When a (100)-oriented surface of Cd2OSe (Cmc21, orthorhombic) (slab thickness = 5.6 Å) is calculated with LDA, the calculated band gap is 0.76 eV. When a two-dimensional structure of MnC2O6 (R-3, rhombohedral) (thickness of 4 layers) is calculated with HISS, the calculated band gap is 3.90 eV. We ran LDA on HfTi2SiO8 (Imm2, orthorhombic) and found that its hole mass (harmonic mean over directions) is 1.913 m_e. When a cadmium dopant on a silver site in Sc2AgAl2 (P4/mbm, tetragonal) (1 of 6 replaced) is calculated with PBEsol, the substitution energy is 0.04 eV.